When Fe6PtPdNi2 (space group #99) (-1.5% (001) biaxial strain) is calculated with DFT (PBEsol) (remark: doubtful), the total energy per atom referenced to zero strain is 3.731 meV atom⁻¹.

When wurtzite gallium monophosphide ([1-100], [11-20] shear strain component = +3.38%) is calculated with r2SCAN meta-GGA, the electron effective mass m* is 0.33 m₀. In experiments on GaP (F-43m), the electron mass is 0.25 m_e (n-type, cyclotron mass, B along [100], pulsed-field cyclotron resonance).